Computed values

Compound, Symmetry, Functional, Remark, Mixing energy relative to Ni₂CuSn and Co₂CuSn in the P4/mmm structure [meV atom⁻¹]
orthorhombic Sn₂Cu₂NiCo₃, No. 69, rVV10, doubtful: it includes the strain energy of another functional's geometry, -1.270